{"compound": "a free-standing (001) film of 6 cation layers cut from tetragonal (P42/nmc) HfO2", "system": "indexed on a 3.6 × 3.6 × 5.2 Å cell, with 1 × (O replaced by 2 F) on each face per 25 Å² cell", "method": "r2SCAN+rVV10", "remark": "not checked against measurements; the film left that phase as it relaxed, and what it became depends on the search", "change from the bulk in the spacing between cation layers 1 and 2 (counted from the surface, mean of both faces) [%]": 1.4, "change from the bulk in the spacing between cation layers 2 and 3 (counted from the surface, mean of both faces) [%]": 1.4, "change from the bulk in the spacing between cation layers 3 and 4 (counted from the surface, mean of both faces) [%]": 1.3}
{"compound": "diamond cubic silicon", "system": "vacancy–tellurium complex (VSi–TeSi), charge +1, spin 1/2, about Cs symmetry, nucleus: Si with 4 Si at 2.35 to 2.36 Å, 5.9 Å from the atom with the most spin", "method": "r2SCAN on HSE06 geometries", "remark": "the isotropic part lacks core polarization", "isotropic ²⁹Si hyperfine coupling a [MHz]": -11.7, "axial ²⁹Si hyperfine coupling b (A∥ = a + 2b) [MHz]": -1.88}
{"compound": "underdense amorphous InGaZnO4 of density 5.53 g/cm³", "system": "O atom (bonded to 3 In and 1 Zn; 2.98 Å from the defect) at an O vacancy (charge 0; the missing O was bonded to 3 In and 1 Ga; nearest metals In at 2.2 Å, Ga at 2.2 Å, In at 2.4 Å, In at 2.8 Å and In at 3.0 Å)", "method": "HSE06 on r2SCAN geometries", "remark": "such values missed their lab check; a learned potential made the glass", "quadrupole coupling C_Q of ¹⁷O [MHz]": 1.61}
{"compound": "Ga in place of one Si atom 4.1 Å below the Si-terminated NbSi2(10-12) surface", "method": "RPBE on rescaled rev-vdW-DF2 geometries", "remark": "the same calculation in rev-vdW-DF2 missed its lab check on pure metals", "substitution energy (Ga taken from gaseous GaH3 minus 3/2 H2, Si returned to solid Si) [eV]": -0.57}
{"compound": "H-covered Si(001)-2×1", "system": "reaction Si2H6(g) + H* → Si2H5* + H2(g) (exchange with a surface group; the molecule's Si atom gives one of its own H atoms to the leaving group, and takes the surface's) at a surface Ge atom next to Si, 2.36 nm² supercell", "method": "transition-state theory on HSE06-D3(BJ)//r2SCAN+rVV10", "remark": "not checked against measurements", "log10 of the rate constant of crossing the barrier in s⁻¹ (from the adsorbed state, 800 °C)": 3.7, "log10 of the rate constant of crossing the barrier in s⁻¹ (from the adsorbed state, 1000 °C)": 5.4}
{"compound": "gaseous GeH(OMe)2⁺", "system": "singlet, cation of: hydridodimethoxogermanium", "method": "ωB97X-D3(BJ)", "zero-point energy [eV]": 2.533}
{"compound": "amorphous In-Ga-Zn oxide (In:Ga:Zn = 1:3:6)", "system": "O vacancy (charge +1; the missing O was bonded to 1 Ga and 2 Zn; nearest metals Zn at 1.7 Å, Ga at 1.7 Å, Zn at 2.3 Å, Zn at 2.6 Å and Ga at 3.3 Å)", "method": "DFT (r2SCAN)", "remark": "not checked against measurements; a learned potential made the glass; this form is never the stable one in HSE06", "standard deviation of the whole ESR pattern from In, Ga and H hyperfine splittings [mT]": 58.7, "standard deviation of the whole ESR pattern from In, Ga and H hyperfine splittings (without the nucleus that adds most) [mT]": 3.5, "participation ratio of the spin (as a share of a cell of about 150 atoms)": 0.054}
{"compound": "YMgAg", "space_group": "P-62m, no. 189", "system": "structure optimized with r2SCAN", "method": "PBEsol + Boltzmann transport with a constant mean free path", "remark": "the same calculation in r2SCAN missed its lab check; so anisotropic that a polycrystal's value can lie far from the mean", "ordinary weak-field Hall coefficient at 295 K (negative if electron-like) (field along a) [×10⁻¹⁰ m³/C]": 2.18, "ordinary weak-field Hall coefficient at 295 K (negative if electron-like) (field along c) [×10⁻¹⁰ m³/C]": 10.4, "ordinary weak-field Hall coefficient at 295 K (negative if electron-like) (averaged over directions) [×10⁻¹⁰ m³/C]": 4.93}